Calculated properties

Formula	Case	Functional	Remark	O 1s binding energy shift in the initial-state approximation, relative to the O mean in the pristine film [eV]	O 1s binding energy shift in the initial-state approximation, relative to the same atom without the defect [eV]
amorphous multicomponent oxide with In, Ga and Zn cations in a mole ratio of 2:1:3	O atom (neighbours Zn at 2.00 Å (which has 4 O), In at 2.12 Å (5 O), In at 2.20 Å (4 O), Zn at 2.27 Å (5 O); 2.88 Å from the defect) at an O vacancy (charge 0; the missing O was bonded to 3 In and 1 Zn; nearest metals Zn at 1.9 Å, In at 1.9 Å, In at 2.1 Å, In at 2.3 Å and Ga at 3.3 Å)	r2SCAN	not checked against measurements; a learned potential made the glass; with the core hole its sign may differ	-0.22	0.22